Calculated properties

| compound | symmetry | case | functional | remark | result |
|---|---|---|---|---|---|
| bare Ru(0001) surface | - | ordered monolayer of the carboxylic acid C11H5F17O2 (R-COOH → RCOO* + ½ H2, R = 1H,1H,2H,2H-perfluorodecyl), grafting density 3.17 molecules/nm², 2 per simulation cell | optB88-vdW on rev-vdW-DF2 geometries | not checked against measurements | monolayer formation energy per molecule from the uncoated substrate and the vapor (negative values favorable) -2.52 eV |
| corundum (Al₂O₃) | - | vacancy–magnesium complex (VO–MgAl), most stable geometry for each charge state | DFT-r2SCAN | not checked against measurements | P_min (q = +1, EF at VBM), lowest principal value of the elastic dipole tensor Pij (P > 0 for expansion) 3.8 eV; intermediate principal value of the elastic dipole tensor (positive = expansive) for charge state +1, Fermi level at the VBM 8.5 eV; elastic dipole tensor, max. principal value (q = +1, EF at VBM, > 0 for expansion) 14.1 eV |
| amorphous In-Ga-Zn-O (In:Ga:Zn = 1:3:2) | - | Zn atom (bonded to 4 O; 3.34 Å from the defect) at interstitial H (charge +1; as a hydroxyl; nearest metals Zn at 2.4 Å, In at 2.5 Å, In at 2.8 Å, Ga at 2.9 Å and Zn at 2.9 Å) | HSE06 on r2SCAN geometries | such values missed their lab check; a learned potential made the glass | ⁶⁷Zn quadrupolar coupling constant C_Q 17.0 MHz |
| gas-phase dissociative electron attachment e⁻ + GaMe(SiMe3) → Ga(SiMe3)⁻ + CH3 | - | - | ωB97M-V//ωB97X-D3(BJ) | not checked against measurements | Eth (thermochemical, 0 K) 1.34 eV |
| reaction Mo((CH3)3CN)2Cl* → Mo((CH3)3CN)Cl* + (CH3)3CN* on Mo(110) | - | - | RPBE//rev-vdW-DF2 | the saddle has no imaginary mode on a rigid slab | activation energy from the adsorbed reactant 0.57 eV |
| Si₀.₇₅Ge₀.₂₅(001)-(2×1) with H background coverage around the reaction site | - | reaction Cl* + H* → HCl(g) (recombinative desorption) at neighbouring atoms of two dimers in one row (Si-Cl and Si-H), 2.41 nm² simulation cell | transition-state theory on HSE06-D3(BJ)//r2SCAN+rVV10 | r2SCAN+rVV10 missed its lab check on barriers; a lower path may exist; one random arrangement of the alloy; the saddle may be that of another motion | decadic logarithm of the kinetic constant for passing over the barrier, k in s⁻¹, at 400 °C -8.9; decadic logarithm of the kinetic constant for passing over the barrier, k in s⁻¹, at 600 °C -3.4; decadic logarithm of the kinetic constant for passing over the barrier, k in s⁻¹, at 800 °C 0.0; decadic logarithm of the kinetic constant for passing over the barrier, k in s⁻¹, at 1000 °C 2.3 |
| diamond cubic Si | Fd-3m | interstitial Y, net spin 0 μB at charge +3 and 1 μB at charge +2 | DFT-r2SCAN | this method missed its lab check | (3+/2+) CTL above the VBM 0.00 eV; (3+/2+) CTL below the CBM 0.77 eV |
| O vacancy occupied by a single H atom in amorphous In-Ga-Zn-O (In:Ga:Zn = 5:1:6) | - | sample size 20 (sites that can act as electron traps), Fermi level at EC | DD-PBE0 | a learned potential made the glass; not checked against measurements | percentage of sites whose stable charge state is +1 95 %; percentage of sites whose stable charge state is -1 5 % |
| amorphous HfO₂ with 6.7 OH/nm² | - | full inhibitor layer of chlorotrimethylsilane (bound by SiMe3Cl + H* → SiC3H9* + HCl), 1.19 nm² surface unit cell, packing density 2.5 molecules/nm² | optB88-vdW//r2SCAN+rVV10 | r2SCAN+rVV10 missed its lab check on layers' densities and losses; one patch of a glass that a learned potential made | average ΔE of reaction per molecule -0.32 eV; adsorption reaction energy of the weakest-bound molecule in the layer (negative = exothermic) -0.20 eV |
| β-Ga2O3 (C2/m) with Ta on 2.5% of the Ga sites (9.5×10²⁰ cm⁻³) | - | periodic array of neutral dopants, site beside 6 O, at the undoped r2SCAN lattice, no spin-orbit coupling | TASK on r2SCAN geometries | the same calculation in HSE06 missed its lab check | Fermi energy EF above the valence-band maximum (VBM) 5.058 eV; blue shift of the absorption edge 1.010 eV; electron optical effective mass 0.464 mₑ; plasma energy Ep without background dielectric screening 1.68 eV |
| dissociation of adsorbed SiBr₂ into SiBr* and Br* on Si-terminated Mo₃Si(110) | - | - | optB88-vdW//rev-vdW-DF2 | not checked against measurements | reaction energy with each species adsorbed separately -0.05 eV |
| gaseous GaCl2(NHtBu) | - | name: (tert-butylamido)dichlorogallium | binary-encounter-Bethe (BEB) theory on Hartree-Fock orbitals with an ωB97M-V threshold | not checked against measurements | Maxwellian-averaged ionization rate coefficient at an electron temperature of 2 eV 3.4e-16 m³/s; Maxwellian-averaged ionization rate coefficient at an electron temperature of 3 eV 3.2e-15 m³/s; Maxwellian-averaged ionization rate coefficient at an electron temperature of 5 eV 2.3e-14 m³/s; Maxwellian-averaged ionization rate coefficient at an electron temperature of 10 eV 1.3e-13 m³/s |
| gas-phase reaction H2O + cyclo[OSiH2OSiH2OSiH2] → HOSiH2OSiH2OSiH2OH | - | second reactant: a molecular model of a siloxane ring of three Si; surface modeled: silica | PBE0-D3(BJ)//ωB97X-D3(BJ) | not checked against measurements | enthalpy change from reactants to products at 298 K -22.1 kJ mol⁻¹ |
| beta-Si₃N₄ | - | silicon-site aluminum (AlSi), total spin moment of 1 μB in the 0 charge state and 0 μB in the -1 charge state | DD-r2SCAN | from an extrapolated curve; such barriers missed their lab check, and real ones can be far lower | classical activation energy for hole capture at charge -1, from the CC diagram 0.03 eV; Eb (Marcus), hole capture, q = -1 0.01 eV |
| Ruddlesden-Popper Sr₃Ti₂O₇ supercell (2 f.u.) containing 2 K on the Sr sublattice and 2 Ta on the Ti sublattice | - | lowest arrangement found, stress-free, space group C2, the ideal Ruddlesden-Popper cell's axes a ≤ b, single domain at 0 K and fixed strain | DFT (LDA) | the same calculation in r2SCAN+rVV10 missed its lab check | dielectric constant along a between fields of ±1 MV/cm 81.4; Pa(1 MV/cm) − Pa(0) 7.12 μC/cm2; volumetric energy density on charging to 1 MV cm⁻¹ along a 3.32 J/cm³ |
| NaHg | Cmcm | r2SCAN structure, axes c < a < b | r2SCAN with spin–orbit coupling + Boltzmann transport with a constant relaxation time | the same calculation in r2SCAN missed its lab check on Hall coefficients for a constant mean free path; so anisotropic that a polycrystal's value can lie far from the mean | ordinary low-field Hall coefficient RH for B ∥ a at 295 K (negative for electrons) -0.534 ×10⁻¹⁰ m³/C; ordinary RH at 295 K (H ∥ b, low-field limit, negative if electron-like) -3.19 ×10⁻¹⁰ m³/C; RH (ordinary, B → 0, B ∥ c, T = 295 K, negative if electron-like) -3.21 ×10⁻¹⁰ m³/C; orientationally averaged weak-field ordinary Hall coefficient at 295 K -2.31 ×10⁻¹⁰ m³/C |